Task: estimate the DD-PBE0 on HSE06 geometries result for C on N's site next to a vacancy of N in wurtzite AlN (P63mc) (charge +1, spin 1/2, about Cs symmetry, nucleus: Al with 2 N at 1.84 Å and 1 C at 1.85 Å, 3.47 Å from the atom with the most spin).
Answer: ²⁷Al quadrupolar coupling constant 28.2 MHz and integrated spin magnetization in the atom's Voronoi volume 0.057 electrons

Q: What does DD-PBE0 on HSE06 geometries give for F on O's site next to a vacancy of Al in alpha-Al2O3 (R-3c) (charge -1, spin 1/2, about C1 symmetry, nucleus: Al with 6 O at 1.85 to 1.97 Å, 4.01 Å from the atom with the most spin)?
A: The ²⁷Al quadrupolar coupling constant is 2.59 MHz and the integrated spin magnetization in the atom's Voronoi volume is 0.005 electrons.